Si(100)-(2×1), with one I on each dimer atom, etch step (*Si)2(*SiI)SiI + I2(g) → (*Si)2SiI2 + *SiI2 (I2 breaking the Si-Si dimer bond), 1.18 nm² cell
functional: r2SCAN+rVV10
remark: includes the strain of a crowded layer
ZPE correction to E_a (from the adsorbed state): -0.02 eV
ZPE correction to the transition-state energy (vs. separated reactants): -0.02 eV
ZPE correction to the adsorption energy before reaction: 0.01 eV

α-cristobalite SiO2(101) with 4.9 F per nm², etch step (*O)SiF3 + HCl(g) → *OH + SiClF3(g) (HCl breaking the last Si-O back bond; once the site has reacted with 2 HF), 1.63 nm² cell
functional: r2SCAN+rVV10
barrier ZPE correction (referenced to the adsorbed initial state): -0.01 eV
zero-point energy correction to the TS energy with respect to the isolated reactants: 0.03 eV
zero-point energy correction to the adsorption energy prior to reaction: 0.05 eV
zero-point energy correction to the reaction energy from separated reactants to separated products: 0.10 eV